DFT results

Within DFT-PBEsol, Y2InS (space group R-3m) is found to have a minimum optical phonon frequency ω_min at the Γ point (imaginary modes negative) of 95.10 cm⁻¹.
Within DFT-PBEsol, TaNbPt8 (space group P4/m) is found to have a theoretical energy band gap of 0.00 eV.
NiP2O6 (space group C2/m) was studied in DFT-PBEsol (remark: without LO-TO splitting), where its ω_max(Γ) equals 1213 cm⁻¹.
Within PBEsol+D3(BJ), MgCd3Ge8 (space group R-3m) is found to have a density of states N(E) averaged over approximately E_F ± 0.4 eV of 0.297 states/eV per atom.